DFT results

| Formula | System | Theory | Remark | Energy of the transition state less that on the clean surface, both relative to the gas [eV] |
|---|---|---|---|---|
| reaction HCOOH* → HCO* + OH* on Ru(0001) precovered with 1.3 (EtCp) per nm² | A = 1.59 nm² | RPBE//rev-vdW-DF2 | the clean surface's cell may differ in width | 0.09 |